Calculated properties

| compound | symmetry | theory | electron work function [eV] |
|---|---|---|---|
| (211) Hf2NbSi2 surface | P4/mbm, tetragonal | r²SCAN | 4.0 |